| crystal | symmetry | case | method | remark | mean electron effective mass [electron masses] |
|---|---|---|---|---|---|
| ZrSn2Se6 | P-3m1 | - | r2SCAN+rVV10 | - | 0.46 |
| wolframite-type ScTaO4 | P2/c | +1.2% uniaxial strain along [010] | SCAN | doubtful | 1.63 |
| PbHg$_2$SeTe$_2$ | Cm | - | DFT-PBEsol | - | 0.16 |
| Cd$_4$Zn$_4$Se$_7$Te | Pmm2 | sheared by +4.5% between the [001] and [100] axes | DFT-PBEsol | - | 0.06 |
| NaAlSe$_2$ | I-42d | - | DFT-HSE06 | - | 0.23 |
| CaZnAsI | R-3m | sheared by +1.8% between the [1-100] and [0001] axes | r2SCAN+D4 | - | 0.15 |
| Cs3SO4H | P-43m | +1% uniaxial strain along [111] | DFT-r2SCAN | - | 0.53 |
| chalcopyrite silver gallium telluride | - | - | DFT-HSE06 | - | 0.10 |
| MgCdSn$_2$Sb$_4$ | I-4 | - | HISS | - | 0.06 |
| Cd$_4$SSe$_3$ | Pmm2 | constrained to the Hg$_4$SSe$_3$ lattice | DFT-HSE06 | - | 0.12 |
| Zn$_4$O$_3$S | I-42m | -1.6% strain applied along the [110] axis | DFT-r2SCAN | - | 0.18 |
| Cs$_2$Ca$_2$PAs | I-4m2 | - | BEEF-vdW | - | 0.35 |